| crystal | system | functional | remark | Arrhenius activation energy of the reaction from the adsorbed state (250 °C) [eV] | log10 of the prefactor of the reaction from the adsorbed state in s⁻¹ (250 °C) | log10 of the rate constant of the reaction from the adsorbed state in s⁻¹ (250 °C) | log10 of the reverse rate constant in s⁻¹ (250 °C) | log10 of the reaction probability per collision (250 °C) |
|---|---|---|---|---|---|---|---|---|
| clean ruthenium (0001) surface | reaction TaCl5 → TaCl4* + Cl*, at a gas pressure of 10 Pa, in a 1.01 nm² simulation cell | transition-state theory on r2SCAN+rVV10 | this method missed its lab check on sticking probabilities | 0.14 | 12.6 | 11.3 | 4.5 | 0.0 |